Simulation summary

We ran LDA on GeSi3C4 [Pmm2, no. 25] (under an applied pressure of 1 GPa) and found that its mean density of states in a window of roughly ±0.2 eV centred on E_F is 0.182 states/eV per atom.
When Sc4C2TeSe [R3m, no. 160] is calculated with GGA-PBEsol, the crystallographic density D_x is 3.929 g/cm3, the average nearest-neighbor distance is 2.264 angstrom, the a-axis lattice constant is 3.779 angstrom, the c-axis length is 84.17 angstrom and the avg. 1NN shell distance (Sc site) is 2.206 angstrom.
We ran HSE06@PBE on NaK3Se2O6 [P-3, no. 147] and found that its calculated bandgap energy is 5.81 eV.
We ran GGA-PBEsol on Nb3TaP4 [C2, no. 5] (+3% biaxial strain parallel to (001)) and found that its lowest q = 0 optical phonon frequency ν_opt (minus sign if imaginary) is 135.5 1/cm.
When HfVCSi [R3m] is calculated with LAK, the mean density of states in a window of roughly ±0.2 eV centred on E_F is 0.485 states/eV per atom, the mean Fermi velocity ⟨v_F⟩ is 3.872 10⁵ m/s, the spin polarization ratio near the Fermi energy is 13.36 % and the highest spin magnetic moment among all atomic sites is 0.810 μ_B.
When AlGa3N2As2 [Cmm2, no. 35] (+1% biaxial strain parallel to (001)) is calculated with GGA-PBEsol, the cell volume per atom is 16.3 Å3/atom.
We ran LDA on Cu2CaO2 [I41/amd, no. 141] (-0.8% uniaxial deformation along [110]) and found that its calculated bandgap energy is 1.24 eV.
We ran r²SCAN on NbTaK2O6 [R3m, no. 160] and found that its a-axis lattice constant is 5.663 angstrom, its c-axis length is 13.90 angstrom, its crystallographic density D_x is 5.782 g/cm3, its average nearest-neighbor distance is 2.097 angstrom, its minimum first-shell distance around K is 2.777 angstrom and its distance from potassium to the furthest atom in its first coordination sphere is 2.893 angstrom.
We ran r²SCAN on Mo3WN4 [P-3m1, no. 164] and found that its mean density of states in a window of roughly ±0.4 eV centred on E_F is 0.366 states/eV per atom and its energy difference ΔE with respect to the P-6m2 ordered configuration is -49.31 meV per atom.
We ran vdW-DF-cx on CrMoN2 [Pmm2] and found that its cell volume per atom is 9.0 Å3/atom.
In the lab, unstrained Mo0.5Ru0.5 (alloy) shows a band gap of 0 eV (a metal, no gap). When MoRu [P-6m2] (-3.6% biaxial strain in the (0001) plane) is calculated with LDA, the calculated bandgap energy is 0.00 eV.
When MoWS3Se [P3m1, no. 156] is calculated with PET-OMat-S (machine-learned potential) (remark: doubtful: it includes the strain energy of another functional's geometry), the E_form is -0.76 eV per atom.
We ran LAK on a two-dimensional structure of W3MoTe8 and found that its valence band maximum below the vacuum level is 4.76 eV.
When C14 Fe2Sc (-2% biaxial strain parallel to (10-10)) is calculated with GGA-PBE, the mean density of states in a window of roughly ±0.4 eV centred on E_F is 0.937 states/eV per atom, the spin polarization ratio near the Fermi energy is 3.65 % and the highest spin magnetic moment among all atomic sites is 1.449 μ_B.
We ran GGA-PBEsol on CuPt-ordered AlInP2 and found that its cell volume per atom is 22.8 Å3/atom.
Experimentally, SnO2 (tetragonal, P42/mnm) has a band gap of 3.6 eV. When SnO2 [P6222, no. 180] is calculated with HSE06@PBE, the calculated minimum direct energy gap is 3.608 eV.